Simulation summary

zinc blende Si₀.₅Ge₀.₅, substitutional chromium on the silicon site, an ordered alloy, charge -1, spin 3/2, about C3v symmetry, nucleus: Si with 4 Ge at 2.40 Å, 7.85 Å from the atom with the most spin, mean of 6 alike; PBEsol on HSE06 geometries (remark: may be spin-contaminated); spin-up minus spin-down electron count in the atom's Voronoi cell -0.003 electrons